Calculated properties

When an O atom (bonded to 3 Ga; 2.85 Å from the defect) at an O vacancy (charge +2; the missing O was bonded to 2 In, 1 Ga and 1 Zn; nearest metals Zn at 2.5 Å, In at 2.5 Å, Ga at 2.7 Å, In at 2.8 Å and Zn at 3.1 Å) in InGaZnO<sub>4</sub> in the amorphous phase is calculated with LAK on r2SCAN geometries (remark: such values missed their lab check; a learned potential made the glass), the nuclear quadrupole coupling constant C_Q of ¹⁷O is 4.82 MHz.